Computed values

zinc-blende silicon carbide, Be incorporated on the C sublattice, charge state +4, off-site Be (interstitial–vacancy-like), free-carrier scattering neglected, defect concentration 1×10²⁰ cm⁻³ | HSE06 (partly with r2SCAN force constants) + T-matrix and Boltzmann transport (remark: the same calculation in r2SCAN missed its lab check on dopants that give free carriers; the defect's scattering is probably a little low; from a small supercell, whose images affect the defect strongly) | mean phonon-defect scattering rate at 2 THz (force-constant perturbation only) 0.31 ns⁻¹ | mean phonon-defect scattering rate at 3 THz (force-constant perturbation only) 2.0 ns⁻¹ | mean phonon-defect scattering rate at 4 THz (force-constant perturbation only) 10 ns⁻¹ | mean phonon-defect scattering rate at 6 THz (force-constant perturbation only) 280 ns⁻¹ | mean phonon-defect scattering rate at 8 THz (force-constant perturbation only) 150 ns⁻¹ | mean phonon-defect scattering rate at 12 THz (force-constant perturbation only) 150 ns⁻¹